Mo₄Se₅Te₃ (P3m1) / PET-MAD-S 1.6+D3(BJ) (machine-learned potential) / lowest ω_opt(Γ) (< 0 if imaginary) 12.62 cm^-1
GeSi₃ (P2/m), ε_biax = -1.6% in the (100) plane / r²SCAN / lowest ω_opt(Γ) (< 0 if imaginary) 87.32 cm^-1